Crystal	Case	Functional	Remark	¹⁷O quadrupole coupling constant (C_Q) [MHz]	EFG tensor asymmetry
amorphous phase of InGaZnO4 (3 K/ps quench)	O atom (bonded to 1 In, 1 Ga and 1 Zn; 3.31 Å from the defect) at interstitial H (charge -1; as H on metal; nearest metals Zn at 1.6 Å, Zn at 1.8 Å, Ga at 3.0 Å, Zn at 3.4 Å and Zn at 3.4 Å)	r²SCAN	such values missed their lab check; a learned potential made the glass; usually not the lowest form at this charge; includes a lasting rearrangement of the glass	4.32	0.36